DFT results

## SbBN2 [P3m1, no. 156], at p = 4 GPa
PET-OMAD-S (machine-learned potential) results
cell volume per atom: 10.3 Å³ per atom